Simulation summary

An O atom (bonded to 1 In, 1 Ga and 2 Zn; 3.69 Å from the defect) at interstitial H (charge -1; as a hydroxyl; nearest metals In at 2.6 Å, In at 2.6 Å, Ga at 2.7 Å, Ga at 2.8 Å and In at 2.8 Å) in low-density amorphous InGaZnO₄ (5.24 g/cm³) was studied in DFT (r2SCAN) (remark: not checked against measurements; a learned potential made the glass; metals trap two of the electrons, and in HSE06 such forms are almost never as stable as charge +1; without the cell's charged background, about 0.2 eV higher per unit of positive charge; with the core hole its sign may differ), where its initial-state O 1s core-level binding energy shift relative to the O average in the defect-free film equals 0.07 eV and its defect-induced initial-state shift in the O 1s binding energy of the same atom equals 0.07 eV.